- diamond cubic Si, Cd_{Si}, charge -1, spin 1/2, about Cs symmetry, nucleus: Si with 3 Si at 2.32 to 2.33 Å and 1 Cd at 2.61 Å, with the most spin: r2SCAN on HSE06 geometries (remark: sensitive to the k-mesh; the isotropic part lacks core polarization) isotropic hyperfine constant a(²⁹Si) -121 MHz, silicon-29 dipolar hyperfine coupling constant (A∥ − A_iso)/2 -40.1 MHz